Simulation summary

formula	symmetry	case	method	remark	surface energy per unit area [J m⁻²]
Bi3PbO7	C222_1, no. 20	(110) facet	r²SCAN	perhaps lowered by a distortion	0.4
C15 Ir2Tm	-	(110) facet	r²SCAN	-	2.3
Cu3Mo2O10H2	P-1, no. 2	(01-1) facet	r2SCAN+U	-	0.4
BiSnZnAs	R3m, no. 160	(10-11) facet	RPBE	-	0.2
Nd2MgNi2	P4/mbm	(211) surface, no spin	r²SCAN	-	1.1
layered perovskite SRO214	-	(100) facet	r²SCAN	-	1.2
Rh7Ru5	Cmmm, no. 65	(010) facet	RPBE	-	2.3
Zr2Se	P6_3/mmc, no. 194	(10-12) facet	r²SCAN	-	1.5
LiNbN2	R-3m	(10-17) surface	r²SCAN	-	1.0
InHf2N	P6_3/mmc, no. 194	(0001) facet	r²SCAN	-	1.9
VNb3	Cmcm, no. 63	(110) facet	r²SCAN	-	2.4
Mo2Hf	P6_3/mmc, no. 194	(0001) facet	r²SCAN	-	3.0
Pt3CeB	P4mm, no. 99	(112) facet	r²SCAN	-	1.4
InCs3As2	Ibam, no. 72	(121) facet	r2SCAN+rVV10	-	0.3
V3FeZn2O11	P-1, no. 2	(100) facet	r²SCAN	-	0.6
distrontium silicate	Pnma, no. 62	(210) facet	r²SCAN	-	0.9
IrCo2	Cmcm, no. 63	(021) facet, treated as non-magnetic	r2SCAN+rVV10	-	3.2
Zn16PdPr2	R3m, no. 160	(01-12) facet	r²SCAN	-	1.2
InCa2PN4	Pmn2_1, no. 31	(210) facet	r²SCAN	-	0.9
defect chalcopyrite cadmium indium selenide	I-4, no. 82	(102) facet	r2SCAN+rVV10	-	0.6
HfAg2Te3	C2/m, no. 12	(40-1) facet	r2SCAN+rVV10	-	0.4
SnAg2K2Se4	P2/c, no. 13	(120) facet	r2SCAN+rVV10	-	0.4
Hf7RhBaO16	P1, no. 1	(11-1) facet	r²SCAN	may be polar	1.1
hcp Tc	P63/mmc	(10-11) surface	r²SCAN	-	3.0
Ti3C2Sb	P63/mmc	(0001) surface	GGA-PBEsol	-	1.2
monoclinic copper(II) niobate	-	(001) facet	r²SCAN	-	0.9
SnHgAg2Te2Se2	C2, no. 5	(100) facet	r2SCAN+rVV10	may be polar	0.7
C6O10N10F2	P2_1/c, no. 14	(001) facet	r2SCAN+rVV10	-	0.1
AlZnHf	Imma, no. 74	(211) facet	r²SCAN	-	1.9
Ca4Hf4O11	Pm	(101) surface	r²SCAN	may be polar	1.4
NbTa2	Fmmm, no. 69	(001) facet	r²SCAN	-	2.4
α-germanium(II) selenide	-	(001) facet	r2SCAN+rVV10	-	0.3